DFT results

Sb_Si at the 7-fold CoSi₂/Si(001) interface (incorporated dose: 1.69x10^14 at/cm2) was studied in r2SCAN (remark: a nearly equal site gives another shift; an idealized interface; this method failed its lab check), where its ΔSBH for electrons (doped − undoped) equals -0.05 eV.
Within r²SCAN+rVV10, F-43m ZnSe(110) on P212121 Ag2GeO3(001) is found to have a work of separation of 1.16 J m⁻², a minimum interfacial distance of 1.90 Å and an interface dipole of -0.36 eV.